DFT results

Crystal, Space group, System, Method, Result, experiment
Li2PbS2Se2Sn, "P-42m, no. 111", "P2-ordered, unlike-pair fraction 67%", PBE0, calculated VBM–CBM gap 3.08 eV, -
Pt2CuAl4, I4/mmm, on the lattice of Co2CuAl4, PBEsol, Poisson's ratio ν_H in the Hill approximation 0.334; longitudinal sound velocity v_l (polycrystalline) 5.629 km s⁻¹; S-wave velocity of the polycrystalline material 2.813 km s⁻¹; Debye temperature from elastic constants 396.4 K, -
mercury telluride (HgTe), "P3_221, no. 154", uniaxial strain ε = -3.6% along [0001], LDA, photon energy at which the absorption coefficient reaches 10 μm⁻¹ 1.459 eV; reflectivity R(λ = 589 nm) 57.34 %; refractive index at a wavelength of 589 nm 4.405; imaginary part of the refractive index at 589 nm 3.477; refractive index at a wavelength of 193 nm 1.190; imaginary part of the refractive index at 193 nm 1.819, unstrained HgTe (F-43m): refractive index = 3.7
GeSb3Zn4, "Pm-3m, no. 221", -, PBEsol, density ρ 6.997 g/cc; mean nearest-neighbour distance 2.748 angstrom; unit-cell edge length a 5.496 angstrom; average Zn-site bond length (6 nearest neighbors) 2.748 angstrom, -
Al5As4InP2, "P3m1, no. 156", -, PET-OMat-S+D3(BJ) (machine-learned potential), volume per atom 22.7 A^3/atom, -
C14 TaCo2, P63/mmc, "+4.5% uniaxial strain along [11-20], other dimensions held", EAM (force field), strain energy 20.93 meV/atom; uniaxial stress σ (positive in tension) 10.74 GPa, -
CeIn3Lu2, "P4/mmm, no. 123", -, PBEsol, net magnetic moment μ 0.18 μB per atom, -
Sb6SeS5, P1, at 2 GPa, r2SCAN+D3(BJ), calculated VBM–CBM gap 0.00 eV, -